Computed values

Task: estimate the r2SCAN meta-GGA result for rhombohedral Mg2Au4AlSn in R-3m.
Answer: bandwidth of hyperbolic dispersion 0.00 eV and mean interband ε″ (800–2500 nm) 62

Q: What does r2SCAN meta-GGA give for Ti8C5O3 in R-3m?
A: The bandwidth of hyperbolic dispersion is 0.00 eV and the mean interband ε″ (800–2500 nm) is 19.

Q: What does r2SCAN meta-GGA give for Y3RhPt2ZnIn2 in Amm2?
A: The bandwidth of hyperbolic dispersion is 0.00 eV and the mean interband ε″ (800–2500 nm) is 36.

Task: estimate the r2SCAN meta-GGA result for rhombohedral CoPd3 in R-3m.
Answer: bandwidth of hyperbolic dispersion 0.00 eV and mean interband ε″ (800–2500 nm) 48

Task: estimate the r2SCAN meta-GGA result for tetragonal LaY2InN in P4/mmm.
Answer: bandwidth of hyperbolic dispersion 0.00 eV and mean interband ε″ (800–2500 nm) 13

Task: estimate the r²SCAN+rVV10 result for orthorhombic CaInSnBi in Pmmm.
Answer: bandwidth of hyperbolic dispersion 0.00 eV and mean interband ε″ (800–2500 nm) 45

Q: What does r2SCAN meta-GGA give for orthorhombic Zr2Mo in Cmcm?
A: The bandwidth of hyperbolic dispersion is 0.00 eV and the mean interband ε″ (800–2500 nm) is 49.

Q: What does r2SCAN meta-GGA give for monoclinic Ca2Pt2ZnIn3 in Cm?
A: The bandwidth of hyperbolic dispersion is 0.00 eV and the mean interband ε″ (800–2500 nm) is 27.

Q: What does r2SCAN meta-GGA give for tetragonal BaRuZnP in P4/nmm?
A: The bandwidth of hyperbolic dispersion is 0.00 eV and the mean interband ε″ (800–2500 nm) is 22.

Task: estimate the r²SCAN+rVV10 result for monoclinic Sr6RhIr in C2/m.
Answer: bandwidth of hyperbolic dispersion 0.00 eV and mean interband ε″ (800–2500 nm) 23

Task: estimate the r2SCAN meta-GGA result for orthorhombic Mg2AgIn3 in Pmm2.
Answer: bandwidth of hyperbolic dispersion 0.00 eV and mean interband ε″ (800–2500 nm) 51

Task: estimate the r2SCAN meta-GGA result for Rh3Pd in P4/mmm.
Answer: bandwidth of hyperbolic dispersion 0.00 eV and mean interband ε″ (800–2500 nm) 91